{"compound": "L12 MnNi₃", "space_group": "Pm3̄m, No. 221", "method": "DFT (PBE)", "elastic constant C44 [GPa]": 130.7, "largest spin moment on one atom [μB]": 3.241, "measured": "ordered moment 3.2 μB (for Mn, ordered alloy)"}